Calculated properties

Zn4Se3S [P-43m] by r2SCAN shifted to the HSE06 gap => refractive index at long wavelengths 2.42, electronic permittivity 5.85, refractive index at 589 nm 2.56, onset of direct absorption at 1 per μm 2.61 eV, computed onset above band gap 0.02 eV, onset of direct absorption at 10 per μm 3.89 eV
monoclinic As₂TeSe₂ [C2/m] by r2SCAN+rVV10 shifted to the HSE06 gap => refractive index at long wavelengths 4.24, electronic permittivity 18.0, refractive index at 589 nm 5.37, birefringence at long wavelengths 0.540, birefringence at 589 nm 1.515, onset of direct absorption at 1 per μm 1.16 eV
Na2Pr4O2Cl9 [P21/m] by r2SCAN shifted to the HSE06 gap => refractive index at long wavelengths 1.95, electronic permittivity 3.81, refractive index at 589 nm 2.08, birefringence at long wavelengths 0.206, birefringence at 589 nm 0.705, onset of direct absorption at 1 per μm 1.33 eV
Ir2Cd3H12 [P1] by r2SCAN shifted to the HSE06 gap => refractive index at long wavelengths 2.22, electronic permittivity 4.91, refractive index at 589 nm 2.29, birefringence at long wavelengths 0.056, birefringence at 589 nm 0.065, Abbe number 24
triclinic Li₃Co₃P₄O₁₆ [P1] by r2SCAN+U shifted to the HSE06 gap => refractive index at long wavelengths 1.89, electronic permittivity 3.56, refractive index at 589 nm 2.04, birefringence at long wavelengths 0.088, birefringence at 589 nm 0.121, onset of direct absorption at 1 per μm 2.51 eV
tetragonal ordered Ge₀.₇₅Si₀.₂₅ [P4̄m2] by r2SCAN shifted to the HSE06 gap => refractive index at long wavelengths 3.69, electronic permittivity 13.6, refractive index at 589 nm 4.67, birefringence at long wavelengths 0.005, birefringence at 589 nm 0.041, onset of direct absorption at 1 per μm 1.67 eV
orthorhombic GaCoAg₂F₇ [Imma] by r2SCAN+U shifted to the HSE06 gap => refractive index at long wavelengths 1.60, electronic permittivity 2.55, refractive index at 589 nm 1.61, birefringence at long wavelengths 0.006, birefringence at 589 nm 0.007, Abbe number 47
trigonal MoCaKCl₆ [P3̄1c] by r2SCAN+U+rVV10 shifted to the HSE06 gap => refractive index at long wavelengths 1.74, electronic permittivity 3.04, refractive index at 589 nm 1.78, birefringence at long wavelengths 0.019, birefringence at 589 nm 0.021, Abbe number 30
orthorhombic Na₅AsS₄Cl₂ [Amm2] by r2SCAN+rVV10 shifted to the HSE06 gap => refractive index at long wavelengths 1.84, electronic permittivity 3.40, refractive index at 589 nm 1.90, birefringence at long wavelengths 0.035, birefringence at 589 nm 0.044, Abbe number 21
monoclinic Bi₂LaRb₃S₆ [C2/m] by r2SCAN shifted to the HSE06 gap + SOC => refractive index at long wavelengths 2.57, electronic permittivity 6.59, refractive index at 589 nm 2.90, birefringence at long wavelengths 0.225, birefringence at 589 nm 0.360, onset of direct absorption at 1 per μm 2.53 eV
C2H3KN10O3 [P21/c] by r2SCAN+rVV10 shifted to the HSE06 gap => refractive index at long wavelengths 1.75, electronic permittivity 3.05, refractive index at 589 nm 1.79, birefringence at long wavelengths 0.474, birefringence at 589 nm 0.542, Abbe number 20
KAg3HfS4 [P-43m] by r2SCAN+rVV10 shifted to the HSE06 gap => refractive index at long wavelengths 2.17, electronic permittivity 4.73, refractive index at 589 nm 2.28, onset of direct absorption at 1 per μm 3.14 eV, computed onset above band gap 0.72 eV, onset of direct absorption at 10 per μm 4.27 eV
orthorhombic PaAuRbTe₃ [Cmcm] by r2SCAN+rVV10 shifted to the HSE06 gap => refractive index at long wavelengths 2.70, electronic permittivity 7.28, refractive index at 589 nm 3.00, birefringence at long wavelengths 0.273, birefringence at 589 nm 0.433, onset of direct absorption at 1 per μm 1.78 eV
rhombohedral CdAg₃K₃Br₈ [R3̄m] by r2SCAN+rVV10 shifted to the HSE06 gap => refractive index at long wavelengths 1.85, electronic permittivity 3.42, refractive index at 589 nm 1.89, birefringence at long wavelengths 0.027, birefringence at 589 nm 0.031, Abbe number 29
monoclinic Cd₂Ba₂P₃ [C2/m] by r2SCAN+rVV10 shifted to the HSE06 gap => refractive index at long wavelengths 3.13, electronic permittivity 9.81, refractive index at 589 nm 3.66, birefringence at long wavelengths 0.195, birefringence at 589 nm 0.492, onset of direct absorption at 1 per μm 1.37 eV
monoclinic C₈H₁₀Ag₂N₆O₄S [C2/c] by r2SCAN+rVV10 shifted to the HSE06 gap => refractive index at long wavelengths 1.83, electronic permittivity 3.35, refractive index at 589 nm 1.88, birefringence at long wavelengths 0.188, birefringence at 589 nm 0.213, Abbe number 23